Computed values

LAK on r2SCAN geometries gives an O atom (bonded to 3 In and 1 Zn; 2.95 Å from the defect) at an O vacancy (charge +2; the missing O was bonded to 1 In and 3 Zn; nearest metals Zn at 1.9 Å, Zn at 2.1 Å, In at 2.6 Å, Zn at 2.9 Å and Ga at 3.3 Å) in amorphous InGaZnO4 (cooled at 270 K/ps) (remark: such values missed their lab check; a learned potential made the glass; includes a lasting rearrangement of the glass) a quadrupole coupling C_Q of ¹⁷O of -1.76 MHz.